First-principles data

At the r²SCAN level, Al7IrO48Y24(11-1) [P1, no. 1] shows a surface energy of 1.10 J/m².